Computed values

formula & symmetry & system & method & remark & result \\
\hline
trigonal Ta3TiW2C3 (tantalum titanium tungsten carbide) & P3m1 & - & WC & - & mean density of states in a window of roughly ±0.2 eV centred on E_F 0.491 states/eV per atom \\
orthorhombic FeCuB2 (iron copper boride) & Imm2 & - & DFT-PBEsol & - & minimum optical phonon frequency ω_min at the Γ point (imaginary modes negative) 155.9 cm-1 \\
3R-MoS2 & R3m & +1.5% uniaxial strain along [11-20] & SevenNet-0+D3(BJ) (machine-learned potential) & - & E_strain 1.756 meV atom⁻¹; stress along the uniaxial loading direction (positive for tension) 2.173 GPa \\
MgO (magnesium oxide) & - & +3.6% biaxial strain in the (110) plane & DFT-PBEsol & - & E_strain 25.44 meV atom⁻¹; mean in-plane stress σ_∥ (positive = tensile) 12.01 GPa \\
orthorhombic InSbSe3 & Cmc21 & +1.5% uniaxial strain along [100] & MACE-MPA-0+D3(BJ) (machine-learned potential) & without LO-TO splitting & highest Γ-point phonon frequency 208 cm-1 \\
cubic intermetallic WMnNiAl & F-43m & - & rMS-RPBEl & - & mean density of states in a window of roughly ±0.2 eV centred on E_F 1.047 states/eV per atom; Fermi velocity averaged over the Fermi surface 2.730 10⁵ m/s \\
monoclinic Li2Ba2ZrS5 (lithium barium zirconium sulfide) & C2/m & +1% biaxial strain in the (001) plane & r²SCAN+D3(BJ) & - & E_strain 1.512 meV atom⁻¹; mean in-plane stress σ_∥ (positive = tensile) 1.040 GPa \\
tetragonal Sc8Si5C & I-4 & - & MS-PBEl & - & mean density of states in a window of roughly ±0.4 eV centred on E_F 0.414 states/eV per atom \\
orthorhombic BaLaCuS2Se & Cmcm & - & PBEsol+D3 & - & volume 25.0 Å³/atom \\
orthorhombic intermetallic CuSn4 & Ccce & - & DFT-PBEsol & - & B_0 62 GPa \\
CdIn2SnO6 & R-3 & - & B1WC & - & theoretical energy gap 2.23 eV \\
tetragonal Cu4HgO5 (copper mercury oxide) & I4/m & - & DFT-PBEsol & - & elastic stiffness c33 251.8 GPa; elastic stiffness c44 33.02 GPa; Voigt-Reuss-Hill Poisson ratio ν_VRH 0.407; polycrystalline longitudinal sound velocity 4.243 km/s; transverse sound velocity v_t of the polycrystalline aggregate 1.683 km/s; θ_D from elastic constants 260.7 K \\